Calculated properties

Q: What does PET-OMAD-S (machine-learned potential) give for Ge5SSe2Te2 in R3m, rhombohedral?
A: The C44 is 34.52 GPa, the Poisson's ratio νH in the Hill approximation is 0.254, the longitudinal sound speed in the polycrystalline material is 3.626 km s⁻¹, the transverse elastic wave velocity in the polycrystal is 2.083 km s⁻¹ and the θD^el is 242.2 K.

Q: What does PET-OMAD-S (machine-learned potential) give for stannite Cu2HgSiTe4?
A: The C44 is 27.37 GPa, the Poisson's ratio νH in the Hill approximation is 0.340, the longitudinal sound speed in the polycrystalline material is 3.479 km s⁻¹, the transverse elastic wave velocity in the polycrystal is 1.712 km s⁻¹ and the θD^el is 189.6 K.

Task: estimate the PET-OMAD-S (machine-learned potential) result for Al3PBi2 in P3m1.
Answer: C44 21.96 GPa, Poisson's ratio νH in the Hill approximation 0.304, longitudinal sound speed in the polycrystalline material 3.900 km s⁻¹, transverse elastic wave velocity in the polycrystal 2.070 km s⁻¹ and θD^el 227.8 K

Task: estimate the PET-OMAD-S (machine-learned potential) result for intermetallic WCuAl2 in P4/mmm, tetragonal.
Answer: C44 108.6 GPa, Poisson's ratio νH in the Hill approximation 0.285, longitudinal sound speed in the polycrystalline material 5.391 km s⁻¹, transverse elastic wave velocity in the polycrystal 2.958 km s⁻¹ and θD^el 408.8 K

Task: estimate the MACE-MPA-0 (machine-learned potential) result for BaLuO6I in P312.
Answer: C44 29.11 GPa, Poisson's ratio νH in the Hill approximation 0.299, longitudinal sound speed in the polycrystalline material 4.486 km s⁻¹, transverse elastic wave velocity in the polycrystal 2.403 km s⁻¹ and θD^el 309.9 K

Task: estimate the rVV10 result for ScGeSe3 in R-3, rhombohedral.
Answer: C44 9.47 GPa, highest Γ-point phonon frequency of the simulation cell 301.0 cm^-1 and Poisson's ratio νH in the Hill approximation 0.264

Task: estimate the SevenNet-l3i5 (machine-learned potential) result for ScInAl2O6 (scandium indium aluminum oxide) in P-3m1, trigonal.
Answer: C44 118.5 GPa, Poisson's ratio νH in the Hill approximation 0.291, longitudinal sound speed in the polycrystalline material 8.068 km s⁻¹, transverse elastic wave velocity in the polycrystal 4.383 km s⁻¹ and θD^el 656.4 K

Task: estimate the MACE-MPA-0 (machine-learned potential) result for intermetallic Sc2PdAu3 in P4mm, tetragonal.
Answer: C44 59.33 GPa and Poisson's ratio νH in the Hill approximation 0.303